compound & system & method & remark & ΔE$_{rxn}$ per molecule (vs uncoated surface + gas, negative if favourable) [eV] \\
\hline
bare Cu(111) substrate & ordered monolayer of the thiol C2H6S (R-SH → RS* + ½ H2, R = ethyl), 3.64 molecules per square nanometre, with 1 in the computational cell & BEEF-vdW on rev-vdW-DF2 geometries & not checked against measurements; without the metal adatoms that real thiolates bind & -0.79 \\